Calculated properties

compound & system & theory & remark & energy relative to the same capacitor with a polar film [meV per formula unit] \\
\hline
(100)-oriented t-HfO$_2$ (P42/nmc) between two platinum (110) electrodes shorted together & 8 cation planes thick, clamped to the polar phase's lattice, pseudocubic indices, fourfold axis in the plane along the polar phase's long axis, fcc Pt strained to fit the film, abrupt single-domain model & RPBE on r2SCAN+rVV10 geometries & not checked against measurements; the electrode is strained by up to 6.2%; the film didn't stay uniform, so its phase and any polarization are only the starting ones; an electrode reconstructed; an electrode reconstructed in the reference capacitor & 43 \\